DFT results

r²SCAN run on Ba2InTe4(100) surface in P21/m, film thickness 7.8 Å finished: surface energy = 0.4 J/m²
r²SCAN run on Zr3C2N, thin film exposing the (10-10) face, approximately 8 Å thick, {211} in cubic notation, with silicon replacing the outermost carbon finished: density of states within about 0.2 eV of the Fermi level = 0.528 states/eV per atom